1. NiSi2 (space group Fm-3m, cubic), V_Si–F complex, F coordination: 1 Si + 1 Ni: r2SCAN closest F-Si contact 1.69 Å, closest F-Ni contact 2.05 Å, off-center displacement of F from the vacancy at the nearest ideal Si site 1.13 Å